DFT results

| Crystal | Space group | Case | Theory | Remark | Result |
|---|---|---|---|---|---|
| SrAu$_{2}$SiTe$_{4}$ | I222, no. 23 | (0 0 1) surface plane, outermost layer 2 Te, subsurface SrAu$_{2}$Si | r2SCAN+rVV10 | - | directionally averaged tensile surface stress 0.6 N/m |
| barium iridium oxide Ba$_{3}$IrO$_{7}$ | P4/mbm, no. 127 | (0 0 1) surface plane, outermost layer half a plane of Ba$_{2}$O, subsurface 2 O | r2SCAN meta-GGA | - | electron work function 2.69 eV |
| magnesium tantalum nitride Mg$_{2}$TaN$_{3}$ | C2/m, no. 12 | Ti at the Ta position | r2SCAN with HSE06 band edges | - | transition level ε(0/-1) measured from the VBM 0.00 eV; transition level ε(0/-1) measured down from the CBM 2.13 eV |
| Ag$_{3}$SbSe$_{2}$S$_{2}$ | C2, no. 5 | N at the S position, at the defect's most favorable μ limit | r2SCAN+rVV10 with HSE06 band edges | - | formation energy at the VBM for charge state +1 3.40 eV; formation energy at the VBM for charge state 0 3.98 eV; formation energy at the VBM for charge state -1 4.23 eV |
| Cr3Si-type Nb$_{3}$Al | - | (1 1 0) surface plane, outermost layer Nb, subsurface Nb and Nb | r2SCAN meta-GGA | - | electron work function 3.69 eV |
| GeNTe | C2/m, no. 12 | (1 1 -1) surface plane, outermost layer Te, subsurface Ge, from the bulk band edges | HSE06 hybrid DFT | - | electron affinity (EA) 3.81 eV |
| paratellurite (TeO$_{2}$) | - | O vacancy defect | r2SCAN with HSE06 band edges | further charges may be stable | PL FWHM (300 K, electron capture, initial charge +2) 0.69 eV |
| B2 RuAl | Pm-3m, no. 221 | dilute solid solution of tin | r2SCAN meta-GGA | it replaces Al | enthalpy of solution at saturation 0.20 eV; change in volume on solute incorporation 6.6 Å³ per solute atom; maximum binding energy between the solute and a neighbouring vacancy 0.31 eV |
| Sr$_{6}$IrPd intermetallic | C2/m, no. 12 | - | r2SCAN+rVV10 | - | enthalpy of formation -0.23 eV atom⁻¹ |
| elpasolite Rb$_{2}$NaYF$_{6}$ | - | (1 0 0) surface plane, outermost layer half a plane of Rb$_{2}$F$_{2}$, subsurface NaYF$_{4}$ | r2SCAN meta-GGA | - | outward relaxation of surface F atoms relative to the slab center 0.09 Å; outward relaxation of surface Rb atoms relative to the slab center -0.25 Å |
| hafnium cobalt silicide HfCo$_{2}$Si$_{2}$ | I4/mmm, no. 139 | (1 0 3) surface plane, outermost layer Co, subsurface Si | r2SCAN meta-GGA | - | directionally averaged tensile surface stress 0.6 N/m |
| potassium lanthanum sulfide KLaS$_{2}$ | R-3m, no. 166 | Tb at the La position | r2SCAN+rVV10 with HSE06 band edges | - | PL FWHM (300 K, electron capture, initial charge +1) 0.46 eV |
| magnesium beryllium tin arsenide MgBeSn$_{2}$As$_{4}$ | I-4, no. 82 | Sb at the Sn position, 2b lattice site, (x, y, z) = (0, 0, 0.5), growth limit where this defect forms most easily | r2SCAN+rVV10 with HSE06 band edges | - | formation energy at the VBM for charge state +1 0.07 eV; formation energy at the VBM for charge state 0 1.18 eV; formation energy at the VBM for charge state -1 2.87 eV |
| sodium erbium sulfide NaErS$_{2}$ | R-3m, no. 166 | S vacancy defect | r2SCAN with HSE06 band edges | further charges may be stable | unpaired electron count at charge +2 0.00; unpaired electron count at charge +1 1; unpaired electron count at charge 0 0.00 |
| orthorhombic perovskite YCoO$_{3}$ | - | H in an interstitial position, reservoirs: phases into which the host would decompose | r2SCAN with HSE06 band edges | further charges may be stable | formation energy at the VBM for charge state +1 -0.62 eV |
| Ag$_{2}$B$_{2}$Se$_{3}$S | C2, no. 5 | (0 0 1) surface plane, outermost layer half a plane of S, subsurface B, from the bulk band edges | r2SCAN meta-GGA | - | valence band maximum below the vacuum level 5.87 eV |